DFT-r2SCAN gives a substitutionally disordered alloy of In$_x$Al$_{1-x}$N (x = 0.883) (P6$_3$mc) a mean first-shell distance R for In–N pairs of 2.16 Å and a mean first-shell distance R for Al–N pairs of 1.93 Å.
DFT-r2SCAN predicts that a substitutionally disordered alloy of HfRh$_{1-x}$Co$_x$ (x = 0.5) (Pm$\bar{3}$m) has a mean first-shell distance R for Hf–Rh pairs of 2.80 Å and a mean first-shell distance R for Hf–Co pairs of 2.77 Å.
r2SCAN+rVV10 predicts that a substitutionally disordered alloy of AgIn$_x$Ga$_{1-x}$Te$_2$ (x = 0.5) (I$\bar{4}$2d) has a mean first-shell distance R for In–Te pairs of 2.80 Å and a mean first-shell distance R for Ga–Te pairs of 2.64 Å.
r2SCAN+U predicts that a substitutionally disordered alloy of Ni$_x$Fe$_{1-x}$TiO$_3$ (x = 0.75) (R$\bar{3}$) has a mean first-shell distance R for Ni–O pairs of 2.08 Å and a mean first-shell distance R for Fe–O pairs of 2.13 Å.
DFT-r2SCAN gives a substitutionally disordered alloy of Mg$_x$Mn$_{1-x}$CuSb (x = 0.75) (F$\bar{4}$3m) a mean first-shell distance R for Mg–Cu pairs of 2.67 Å and a mean first-shell distance R for Mn–Cu pairs of 2.65 Å.
r2SCAN+rVV10 gives a substitutionally disordered alloy of Mg$_x$Mn$_{1-x}$Te (x = 0.875) (P6$_3$mc) a mean first-shell distance R for Mg–Te pairs of 2.79 Å and a mean first-shell distance R for Mn–Te pairs of 2.74 Å.
r2SCAN+rVV10 gives a substitutionally disordered alloy of GaSe$_{1-x}$S$_x$ (x = 0.104) (P6$_3$/mmc) a mean first-shell distance R for Ga–Se pairs of 2.45 Å and a mean first-shell distance R for Ga–S pairs of 2.35 Å.
r2SCAN+U gives a substitutionally disordered alloy of MnCaSiO$_4$ (Pnma) a mean first-shell distance R for Mn–O pairs of 2.25 Å and a mean first-shell distance R for Ca–O pairs of 2.34 Å.
r2SCAN+U predicts that a substitutionally disordered alloy of CaV$_x$Ti$_{1-x}$O$_3$ (x = 0.875) (Pnma) has a mean first-shell distance R for V–O pairs of 1.93 Å and a mean first-shell distance R for Ti–O pairs of 1.95 Å.
DFT-r2SCAN gives a substitutionally disordered alloy of Au$_{1-x}$Al$_x$ (x = 0.746) (Fm$\bar{3}$m) an average NN distance d(Au–Au) of 3.01 Å, a mean first-shell distance R for Au–Al pairs of 2.81 Å and an average NN distance d(Al–Al) of 2.85 Å.
DFT-r2SCAN predicts that a substitutionally disordered alloy of Mg(Al$_x$Rh$_{1-x}$)$_2$O$_4$ (x = 0.75) (Fd$\bar{3}$m) has a mean first-shell distance R for Al–O pairs of 1.92 Å and a mean first-shell distance R for Rh–O pairs of 2.04 Å.
DFT-r2SCAN gives a substitutionally disordered alloy of Sn$_x$Si$_{1-x}$O$_2$ (x = 0.738) (P4$_2$/mnm) a mean first-shell distance R for Sn–O pairs of 2.05 Å and a mean first-shell distance R for Si–O pairs of 1.84 Å.
DFT-r2SCAN gives a substitutionally disordered alloy of Sc$_x$In$_{1-x}$NbO$_4$ (x = 0.5) (P2/c) a mean first-shell distance R for Sc–O pairs of 2.13 Å and a mean first-shell distance R for In–O pairs of 2.17 Å.
r2SCAN+rVV10 predicts that a substitutionally disordered alloy of Bi$_2$Sb$_6$Te$_9$ (R$\bar{3}$m) has an average NN distance d(Bi–Bi) of 3.06 Å, a mean first-shell distance R for Bi–Sb pairs of 2.98 Å, a mean first-shell distance R for Bi–Te pairs of 3.14 Å, an average NN distance d(Sb–Sb) of 2.91 Å and a mean first-shell distance R for Sb–Te pairs of 3.09 Å.
r2SCAN+rVV10 predicts that a random alloy of AgAlTe1.792S0.208 (I-42d) has a mean first-shell distance R for Ag–Te pairs of 2.78 Å, a mean first-shell distance R for Ag–S pairs of 2.59 Å, a mean first-shell distance R for Al–Te pairs of 2.62 Å and a mean first-shell distance R for Al–S pairs of 2.30 Å.
r2SCAN+rVV10 gives a substitutionally disordered alloy of Cd$_x$Zn$_{1-x}$SnAs$_2$ (x = 0.65) (I$\bar{4}$2d) a mean first-shell distance R for Cd–As pairs of 2.63 Å and a mean first-shell distance R for Zn–As pairs of 2.48 Å.